First-principles data

## MnCu2Ni in P4/mmm
PBEsol+DMFT results
largest lasting moment of a d shell in the paramagnet: 3.612 μB
largest instantaneous moment of a d shell: 3.735 μB

## LaPdMnGe2 in I-4m2
LDA+SOC results
net moment: 0.69 μB per atom